Calculated properties

trigonal SSeV (No. 156), Br_Se (site 3 of 4), 25% Br substitution | PBE+D3(BJ) | lattice constant a 3.209 Å | lattice constant c 24.10 Å | mean distance from the doped site to its 3 nearest neighbours 2.519 Å | change in volume per atom 0.587 %
monoclinic S4SnZr (No. 10), atomically thin sheet, 1L | HSE06 | theoretical band gap 1.12 eV
B2 AlRu (110) surface, film 10.5 angstroms in thickness | PET-OMat-S (machine-learned potential) | surface energy 2.11 J/m²
trigonal As2In3P (11-20) surface (No. 156), film 8.5 angstroms in thickness | SevenNet-l3i5 (machine-learned potential) | surface energy 0.46 J/m²